Simulation summary

r2SCAN+rVV10 gives the reaction Si-C + HF → Si-F + H-C of one molecule with one Si-C bond in hydrogenated amorphous silicon carbon nitride (SiCN:H) with 39 at.% H (model composition Si₃₆N₂₂C₂₈H₅₄) (at one 1.89 Å bond picked for a low product, with the attacked Si bonded to 1 H, 1 N and 2 C, and the leaving C to 1 H and 3 Si at angles of 90°, 110° and 146° to the bond, with the molecule beside it, before it reacts) (remark: the glass is a bond-switching model) a Bader charge of the attacked Si of 2.83 e, a Bader charge of the leaving C of -2.12 e, a Bader charge of the molecule's F of -0.79 e and a Bader charge of the transferred H of 0.71 e.